DFT results

1. Fe$_{0.5}$Mn$_{0.5}$B$_{4}$ [Pnnm, no. 58], random solid solution: r²SCAN volume 7 Å³/atom
2. Ca$_{2}$SnGe$_{2}$ [P4/mbm, no. 127], neutral missing Sn atom, Sn-rich chemical potentials: r²SCAN E$_{form}$ 0.8 eV
3. KEr(SO4)2 [P21/c], (010) surface, ending in O over K, from the bulk band edges: r²SCAN (remark: 4f levels left out) ionisation energy 7.1 eV
4. NbAs$_{0.733}$P$_{0.267}$ [I4$_{1}$md, no. 109], random solid solution: r²SCAN mean Nb–As NN distance 2.62 Å, mean Nb–P NN distance 2.57 Å
5. K$_{3}$(CO$_{3}$)F [R-3c, no. 167], Sr replacing K, growth conditions most conducive to defect formation: r2SCAN with HSE06 band edges (remark: further charges may be stable) formation energy (charge +1, Fermi level at VBM) -2.96 eV, formation energy (charge -1, Fermi level at VBM) 7.84 eV
6. Pd$_{7}$Se$_{4}$ [P2$_{1}$2$_{1}$2, no. 18]: r²SCAN ΔH$_{f}$ -0.3 eV/atom
7. LaNi2Si [R-3m], Ni and Si on each other's sites, charge: 0: r²SCAN energy required to interchange two atoms on nearby lattice sites 1.51 eV
8. α-CaF$_{2}$, pair made of Y replacing Ca and Y replacing Ca: r²SCAN (remark: the host may rearrange around Y_Ca–Y_Ca(0)) trap level E$_{t}$ − E$_{v}$ (0/+2) 6.90 eV